| Compound | Case | Theory | Remark | Activation energy for migration of the Ag–vacancy pair on Cu sites along [1̄01] [eV] | Activation energy for migration of the Ag–vacancy pair on Cu sites along [12̄1] [eV] |
|---|---|---|---|---|---|
| Ag interface diffusion at the Cu(111) ∥ Ru(0001) CSL interface | 13:12 coincidence cell, rotation angle 16.1°, Ru strained by -2.7% and -2.7% | GGA-PBEsol | the same calculation in r2SCAN missed its lab check; an idealized interface | 0.86 | 0.86 |